O10SrV4 in P-1 by r2SCAN+U -> density 3.89 g/cm³, energy above competing phases -8 meV/atom
Ba5O9Sr2 in I4/mmm by r2SCAN meta-GGA -> density 5.55 g/cm³, energy above competing phases 33 meV/atom, cohesive energy 4.99 eV/atom
MoPS8Se8Si6 in P1 by r2SCAN+rVV10 -> density 3.21 g/cm³, energy above competing phases 122 meV/atom, cohesive energy 4.00 eV/atom
Zr8O15H2 in Pmm2 by r2SCAN meta-GGA -> density 5.94 g/cm³, energy above competing phases 66 meV/atom, cohesive energy 7.05 eV/atom
Ti3BO in Pnma by r2SCAN meta-GGA -> density 4.92 g/cm³, energy above competing phases -16 meV/atom, cohesive energy 6.18 eV/atom, states at Fermi level 0.39 per eV per atom
Li11RbS16Sb3Ta in P21 by r2SCAN+rVV10 -> density 2.76 g/cm³, energy above competing phases 32 meV/atom, cohesive energy 3.71 eV/atom
Ni3Sb4Th3 in I-43d by r2SCAN meta-GGA -> density 10.13 g/cm³, energy above competing phases -182 meV/atom, cohesive energy 5.17 eV/atom
B4GeHf3 in R-3m by r2SCAN meta-GGA -> density 11.15 g/cm³, cohesive energy 6.84 eV/atom, states at Fermi level 0.215 per eV per atom
Se14Ta10Te5 in R3 by r2SCAN+rVV10 -> density 8.84 g/cm³, energy above competing phases 12 meV/atom, cohesive energy 5.40 eV/atom, states at Fermi level 0.25 per eV per atom
SSc2Si2SrY2 in P4/mmm by r2SCAN meta-GGA -> density 3.80 g/cm³, cohesive energy 4.91 eV/atom, states at Fermi level 0.846 per eV per atom
Cu3La2O10Sr2 in I4/mmm by r2SCAN meta-GGA -> density 6.55 g/cm³, energy above competing phases 17 meV/atom, cohesive energy 5.20 eV/atom, states at Fermi level 0.17 per eV per atom
Mn2TiV2 in I4/mmm by r2SCAN meta-GGA -> density 6.70 g/cm³, energy above competing phases 34 meV/atom, cohesive energy 4.24 eV/atom, states at Fermi level 0.82 per eV per atom
Ag2In2SeTe3 in P-4, spin-paired calculation by r2SCAN+rVV10 -> density 5.91 g/cm³, cohesive energy 3.09 eV/atom
C2Ga2Nb2Ta in P-3m1 by r2SCAN meta-GGA -> density 8.79 g/cm³, energy above competing phases 28 meV/atom, cohesive energy 6.51 eV/atom, states at Fermi level 0.35 per eV per atom
Cu7HfTa7TcN16 in C2/m by r2SCAN meta-GGA -> density 9.12 g/cm³, energy above competing phases 201 meV/atom, cohesive energy 6.05 eV/atom
PS4Zr3 in R-3m by r2SCAN meta-GGA -> density 3.98 g/cm³, energy above competing phases 19 meV/atom, cohesive energy 5.75 eV/atom, states at Fermi level 0.22 per eV per atom
Cd7GaPTe31Zn24 in R3m by HSEsol -> density 5.75 g/cm³, energy above competing phases 19 meV/atom
AcCsO2 in R-3m by r2SCAN+rVV10 -> density 7.23 g/cm³, energy above competing phases -64 meV/atom, cohesive energy 5.38 eV/atom
Ge3HfMgO9 in R-3 by r2SCAN meta-GGA -> density 6.63 g/cm³, energy above competing phases 24 meV/atom, cohesive energy 5.65 eV/atom
GeF2 (germanium difluoride) in Pnma by r2SCAN+D4 -> density 3.88 g/cm³, energy above competing phases 16 meV/atom; vs measured: GeF2 (orthorhombic, P212121): density 3.64 g/cm³ (298 K)
LuNi2O5 in Pbam by r2SCAN+U -> density 7.69 g/cm³, energy above competing phases 13 meV/atom
AlHf2W3 in P63/mmc by r2SCAN meta-GGA -> density 14.57 g/cm³, energy above competing phases 71 meV/atom, cohesive energy 6.89 eV/atom, states at Fermi level 0.79 per eV per atom
O7Tl2W2 in P21/c by r2SCAN meta-GGA -> density 8.71 g/cm³, energy above competing phases -20 meV/atom, cohesive energy 5.63 eV/atom
Ga4LiRh8Sc3 in Pm-3m by r2SCAN meta-GGA -> density 9.04 g/cm³, energy above competing phases -9 meV/atom, cohesive energy 5.22 eV/atom, states at Fermi level 0.25 per eV per atom